compound  case  method  remark  result
bare Ru(0001)  reaction Ru(EtCp)2 → C14H17Ru* + H* (by C-H scission; Ru(EtCp)2 = bis(ethylcyclopentadienyl)ruthenium) at a full inhibitor layer of pivalic acid (bound by tBuCOOH → C5H9O2* + ½ H2; 3.8 per nm²), less one molecule per cell,, 1.57 nm² cell  r2SCAN+rVV10  an unconfirmed saddle; the inhibitors move aside, over an unknown barrier  r‡(C–H) for the reacting atoms 1.63 Å; r‡(H–Ru) for the reacting atoms 1.70 Å; r‡(C–Ru) for the reacting atoms 2.35 Å
clean (110) facet of W  reaction Mo(PhEt)2 → C16H19Mo* + H* (by C-H scission; Mo(PhEt)2 = bis(ethylbenzene)molybdenum) at a full inhibitor layer of butanethiol (bound by BuSH → C4H9* + S* + ½ H2; 2.7 per nm²), 1.48 nm² periodic slab model  r2SCAN+rVV10  an unconfirmed saddle; the inhibitors move aside, over an unknown barrier  r‡(C–H) for the reacting atoms 1.53 Å; r‡(H–W) for the reacting atoms 1.83 Å; r‡(C–W) for the reacting atoms 2.45 Å